DFT results

Within r2SCAN+rVV10//rev-vdW-DF2, hydrogen loss from adsorbed CH3CH(CH3)OH (CH3CH(CH3)OH* → CH3C(CH3)OH* + H*) on the Ir(111) slab carrying 1.9 preadsorbed C5H4Me groups per nm² (A = 1.61 nm²) (remark: the same calculation in rev-vdW-DF2 missed its lab check on clean surfaces' barriers; any barrier to entering the layer is left out) is found to have an E_TS − E(gas-phase reactant) of -0.09 eV. the reaction Co(EtCp)2* → Co(cyclo[C(CHCH3)CHCHCHCH])(EtCp)* + H* on Si-terminated CoSi2(111) precovered with 2.7 N(CH3)2 per nm² (A = 1.49 nm²) was studied in RPBE//rev-vdW-DF2, where its E_TS − E(gas-phase reactant) equals 1.78 eV and its difference in gas-referenced transition-state energy between the covered and clean surfaces (covered − clean) equals 0.75 eV. the TaI5* → TaI4* + I* step on Si-terminated TaSi2(10-12) at a N(CH3)2 precoverage of 3.9 nm⁻² (A = 1.53 nm²) was studied in RPBE//rev-vdW-DF2 (remark: the surface itself rearranges), where its E_TS − E(gas-phase reactant) equals 1.57 eV. the reaction Al(C2H5)3* → Al(C2H5)2* + C2H5* on Al-terminated γ-TiAl(110) precovered with 2.9 CH3CH(CH3)O per nm² (A = 1.37 nm²) was studied in optB88-vdW//rev-vdW-DF2 (remark: the same calculation in rev-vdW-DF2 missed its lab check on clean surfaces' barriers; the saddle has no imaginary mode on a rigid slab; any barrier to entering the layer is left out), where its E_TS − E(gas-phase reactant) equals -1.06 eV. O elimination from adsorbed MoO2(acac)2, giving MoO(acac)2* and O*, on Mo(110) at an H precoverage of 4.6 nm⁻² (1.75 nm² cell, acac: acetylacetonate) was studied in r2SCAN+rVV10//rev-vdW-DF2 (remark: the same calculation in rev-vdW-DF2 missed its lab check on clean surfaces' barriers), where its E_TS − E(gas-phase reactant) equals -6.36 eV. Within r2SCAN+rVV10//rev-vdW-DF2, hydrogen loss from adsorbed CH3OH (CH3OH* → CH2OH* + H*) on the Rh(211) slab carrying 1.7 preadsorbed C5H4Me groups per nm² (A = 1.78 nm²) (remark: the same calculation in rev-vdW-DF2 missed its lab check on clean surfaces' barriers; the layer has a lower arrangement that the search missed; any barrier to entering the layer is left out; the slab's lower magnetic state isn't used) is found to have an E_TS − E(gas-phase reactant) of -0.44 eV. Within RPBE//rev-vdW-DF2, the reaction MoH2Cp2* → MoHCp2* + H* on Si-terminated tetragonal MoSi2(112) precovered with 6.1 Cl per nm² (1.65 nm² cell) (remark: the surface itself rearranges; the layer rearranges into a higher form than its reference, and a lower one may exist; the search may have missed a lower arrangement of the layer; may include a further rebuilding of the surface; getting through the layer probably has a higher barrier) is found to have an E_TS − E(gas-phase reactant) of 2.12 eV. the reaction Ru(EtCp)2* → Ru(cyclo[C(CH2CH3)CCHCHCH])(EtCp)* + H* on Ru(10-15) precovered with 11.8 H per nm² (A = 1.69 nm²) was studied in RPBE//rev-vdW-DF2, where its E_TS − E(gas-phase reactant) equals 2.70 eV and its difference in gas-referenced transition-state energy between the covered and clean surfaces (covered − clean) equals 2.39 eV. Within r2SCAN+rVV10//rev-vdW-DF2, Si3H8(ads) → SiH3SiH2SiH2(ads) + H(ads) on Si-terminated PtSi(011), axes b < a < c, at an F precoverage of 5.1 nm⁻² (A = 1.58 nm²) (remark: the same calculation in rev-vdW-DF2 missed its lab check on clean surfaces' barriers; any barrier to entering the layer is left out) is found to have an E_TS − E(gas-phase reactant) of -0.20 eV. the reaction Ti(N(CH3)2)2Cl2* → Ti(CH3NCH2)(N(CH3)2)Cl2* + H* on Si-terminated C54-TiSi2(111) precovered with 7.3 CH3 per nm² (A = 1.36 nm²) was studied in r2SCAN+rVV10//rev-vdW-DF2 (remark: the same calculation in rev-vdW-DF2 missed its lab check on clean surfaces' barriers; the layer has a lower arrangement that the search missed; the surface itself rearranges; counts from the reactant's rearranged layer; may include a further rebuilding of the surface), where its E_TS − E(gas-phase reactant) equals 1.18 eV. the dissociative step Si2Cl6* → 2 SiCl3* on the Si-terminated Mo3Si(110) slab precovered to 5.9 Br nm⁻² (A = 1.35 nm²) was studied in RPBE//rev-vdW-DF2 (remark: the layer rearranges into a higher form than its reference, and a lower one may exist; a lower path may have been missed; further bonds break past the saddle), where its E_TS − E(gas-phase reactant) equals 4.19 eV. Within optB88-vdW//rev-vdW-DF2, scission of SiH3N(CH3)2* into N(CH3)2* and SiH3* on Si-terminated WSi2 (112) in its tetragonal form, precovered with 6.4 Br atoms per nm² (A = 1.24 nm²) (remark: the same calculation in rev-vdW-DF2 missed its lab check on clean surfaces' barriers; the layer has a lower arrangement that the search missed; the surface itself rearranges) is found to have an E_TS − E(gas-phase reactant) of 1.44 eV. Within RPBE//rev-vdW-DF2, transfer of a CH3CH(CH2)CH3 ligand from adsorbed Al(CH3CH(CH2)CH3)2(Cp) to the Al-terminated Ni2Al3(10-11) surface, leaving Al(CH3CH(CH2)CH3)(Cp)* is found to have an E_TS − E(gas-phase reactant) of 0.30 eV. Within r2SCAN+rVV10//rev-vdW-DF2, the reaction Al(CH3)2Cl* → Al(CH3)Cl* + CH3* on Al/Ni-terminated NiAl(110) precovered with 3.0 Me-amd per nm² (1.64 nm² cell, Me-amd: N,N'-dimethylacetamidinate) (remark: the same calculation in rev-vdW-DF2 missed its lab check on clean surfaces' barriers; any barrier to entering the layer is left out) is found to have an E_TS − E(gas-phase reactant) of -0.14 eV. the reaction Ru(acac)2(CO)2* → Ru(CH3C(O)CC(CH3)O)(acac)(CO)2* + H* on Al-terminated RuAl(100) precovered with 11.2 H per nm² (1.61 nm² cell, acac: acetylacetonate) was studied in RPBE//rev-vdW-DF2 (remark: the barrier may be far too high, as the path may not begin at the reactant's lowest pose; any barrier to entering the layer is left out), where its E_TS − E(gas-phase reactant) equals -0.35 eV.